Computed values

One CO2 molecule in amorphous Si36N22C28H54 (SiCN:H, [H] = 39 at.%) was studied in transition-state theory on r2SCAN+rVV10 (remark: not checked against measurements; the glass is a bond-switching model; for the intact gas, which may also react with the glass; uncertain by an order of magnitude or more; a real film may be far more permeable; in some cells the top is approximate, as no saddle converged), where its log10 P (P in mol m⁻¹ s⁻¹ Pa⁻¹, dilute gas, 200 °C, median of 5 cells) equals -17.7 and its log10 P (P in mol m⁻¹ s⁻¹ Pa⁻¹, dilute gas, 400 °C, median of 5 cells) equals -16.9.
Within transition-state theory on r2SCAN+rVV10, one He atom in AlN with an amorphous structure (in a ring of 4 Al and 4 N atoms at the bottleneck of a single cell, with a closest contact of 1.96 Å (He–Al), centered 1.82 Å from the nearest atom in the unperturbed amorphous structure) (remark: not checked against measurements; a learned potential made the glass; uncertain by an order of magnitude or more; a real film may be far more permeable) is found to have a log10 of that cell's dilute-gas permeability in mol/(m s Pa) at 25 °C of -55.7, a log10 of that cell's dilute-gas permeability in mol/(m s Pa) at 200 °C of -40.1 and a log10 of that cell's dilute-gas permeability in mol/(m s Pa) at 400 °C of -32.2.
Within transition-state theory on rev-vdW-DF2 on r2SCAN+rVV10 geometries, one H2 molecule in hydrogenated amorphous carbon (a-C:H, 36 at.% H, C96H54 cell) (remark: the same calculation in r2SCAN+rVV10 missed its lab check on average over such films; the glass is a bond-switching model; uncertain by an order of magnitude or more; a real film may be far more permeable) is found to have a log10 P (P in mol m⁻¹ s⁻¹ Pa⁻¹, dilute gas, 25 °C, median of 5 cells) of -26.4, a log10 P (P in mol m⁻¹ s⁻¹ Pa⁻¹, dilute gas, 200 °C, median of 5 cells) of -21.5 and a log10 P (P in mol m⁻¹ s⁻¹ Pa⁻¹, dilute gas, 400 °C, median of 5 cells) of -19.1.
One HCl molecule in OSG (SiCOH) with one methyl group per three Si atoms (modeled as Si30C10O55H30) (at the bottleneck in one periodic cell, closest contact 1.73 Å between H of the gas and O of the glass, opening centred 1.13 Å from the nearest atom of the undisturbed structure) was studied in transition-state theory on r2SCAN+rVV10 (remark: not checked against measurements; the glass is a bond-switching model; the top is approximate, as no saddle converged; uncertain by an order of magnitude or more; a real film may be far more permeable), where its log10 of that cell's dilute-gas permeability in mol/(m s Pa) at 200 °C equals -20.0 and its log10 of that cell's dilute-gas permeability in mol/(m s Pa) at 400 °C equals -18.5.